Calculations on the reaction O-SiH2(NHtBu)* + H2O2 → O-SiH(NHtBu)(OH)* + H2O (oxidant's insertion; following O-H* + SiH2(NHtBu)2 → O-SiH2(NHtBu)* + tBuNH2; the grafted Si is bonded to one O of the surface) on SiO2(101) (α-cristobalite, 4.9 single silanols/nm²) (simulation box cross-sectional area: 1.63 nm2) with transition-state theory on RPBE//r²SCAN+rVV10 (remark: not checked against measurements) yield a log10(r/s⁻¹) per free site from the gas at 1 Torr and 100 °C of -10.5, a log10(r/s⁻¹) per free site from the gas at 1 Torr and 200 °C of -8.1, a log10(r/s⁻¹) per free site from the gas at 1 Torr and 300 °C of -6.5, a log10(r/s⁻¹) per free site from the gas at 1 Torr and 400 °C of -5.3, a log_10 k(100 °C) for barrier crossing by the adsorbed reactant (k in s⁻¹) of -3.1 and a log_10 k(200 °C) for barrier crossing by the adsorbed reactant (k in s⁻¹) of 0.1.

With transition-state theory on HSE06-D3(BJ)//r²SCAN+rVV10 with a ωB97M-V cluster correction, we obtain for the etch step (*Ge)2(*GeF)GeF + H2O(g) → (*Ge)2(*GeF)Ge(OH) + HF(g) (H2O replacing F) on F-terminated Ge(100)-(2×1) (one F per dimer atom) (simulation box with 1.28 nm² in-plane area) (remark: r2SCAN+rVV10 missed its lab check on barriers; the products lie above the transition state) a log10(r/s⁻¹) for barrier crossing per vacant site from the gas at 1 Torr and 250 °C of 0.3, a log10(r/s⁻¹) for barrier crossing per vacant site from the gas at 1 Torr and 600 °C of 1.0, a log10 of the forward rate constant (s⁻¹) at 25 °C, starting from the adsorbed reactant of -0.9, a log10 of the forward rate constant (s⁻¹) at 250 °C, starting from the adsorbed reactant of 4.6 and a log10 of the forward rate constant (s⁻¹) at 600 °C, starting from the adsorbed reactant of 7.4.